Task: estimate the r²SCAN on r²SCAN+rVV10 geometries result for a Sn atom (in C3H10NOSn; bonded to O, C and N, and to 2 O of the surface) of the adsorbed product of the step O-SnMe(NMe2)2* + H2O → O-SnMe(NMe2)(OH)* + HNMe2 (earlier: SnMe(NMe2)3 binds at O-H and loses NMe2 as HNMe2) on amorphous InGaZnO$_{4}$ with 6.9 OH groups/nm² (0.86 nm⁻² coverage) (remark: one small patch, and a learned potential made the glass; the surface is metastable, as it has a lower form; the product may have lower forms).
Answer: Q$_{Bader}$ of Sn (ground state) 2.18 e, Q$_{Bader}$ of Sn (final state, incl. core-hole charge) 2.40 e and core-hole-induced increase in the adsorbate's Bader electron count (overestimates CT) 0.36

Task: estimate the r²SCAN on r²SCAN+rVV10 geometries result for a Sn atom (in ClSn; bonded to Cl, and to 3 Ir of the surface) of reacted SnCl4 (split into ClSn (on Ir) and 3 × Cl (on Ir)) on p(2×2)-O/Ir(111) (0.25 ML, fcc hollow) (0.98 nm⁻² coverage) (remark: other products may be lower).
Answer: Q$_{Bader}$ of Sn (ground state) 1.47 e, Q$_{Bader}$ of Sn (final state, incl. core-hole charge) 1.41 e and core-hole-induced increase in the adsorbate's Bader electron count (overestimates CT) 1.00